We ran HISS on a complex of substitutional P on the Si site and substitutional P on the Si site (PSi–PSi) in alpha-quartz silica (space group P3221, trigonal) (net spin 1 μB at charge +1 and 0 μB at charge 0) (remark: one charge is never the lowest (negative U); one vibration describes it poorly; such barriers missed their lab check, and real ones can be far lower) and found that its classical electron capture barrier at charge +1 from the configuration coordinate diagram is 0.45 eV, its activation barrier for capture of an electron at charge +1, Marcus model is 0.46 eV, its classical barrier for hole capture at charge state 0 (configuration-coordinate diagram) is 1.18 eV and its Marcus barrier for hole capture in charge state 0 is 0.40 eV.
When a complex of an interstitial O atom and a Te substitutional (O(i)–Te(Si)) in diamond cubic silicon (space group Fd-3m, cubic) (net spin 0 μB at charge +2 and 1 μB at charge +1) is calculated with DD-r2SCAN (remark: from an extrapolated curve; such barriers missed their lab check, and real ones can be far lower), the classical electron capture barrier at charge +2 from the configuration coordinate diagram is 1.51 eV.
We ran HISS on substitutional Zn on the Hf site (ZnHf) in ordered Hf0.5Zr0.5O2 (space group Pc, monoclinic) (net spin 1 μB at charge -1 and 0 μB at charge -2) (remark: one charge is never the lowest (negative U); such barriers missed their lab check, and real ones can be far lower) and found that its classical electron capture barrier at charge -1 from the configuration coordinate diagram is 2.18 eV and its activation barrier for capture of an electron at charge -1, Marcus model is 1.90 eV.
We ran HISS on a complex of a vacant O site and substitutional Si on the Hf site (VO–SiHf) in monoclinic hafnia (space group P21/c, monoclinic) (on the O site with 3 Hf neighbours at a mean 2.08 Å, net spin 0 μB at charge 0 and 1 μB at charge -1) (remark: one vibration describes it poorly; the carrier changes its orbital on the way; from an extrapolated curve; such barriers missed their lab check, and real ones can be far lower) and found that its classical electron capture barrier at charge 0 from the configuration coordinate diagram is 0.05 eV.
When a complex of an interstitial H atom and substitutional Ga on the Si site (H(i)–Ga(Si)) in 4H-silicon carbide (on the quasi-cubic site of Si, net spin 1 μB at charge -1 and 0 μB at charge -2) is calculated with r2SCAN (remark: one charge is never the lowest (negative U); the pair isn't bound at some charges; such barriers missed their lab check, and real ones can be far lower), the classical electron capture barrier at charge -1 from the configuration coordinate diagram is 0.17 eV, the activation barrier for capture of an electron at charge -1, Marcus model is 0.22 eV and the Marcus barrier for hole capture in charge state -2 is 0.15 eV.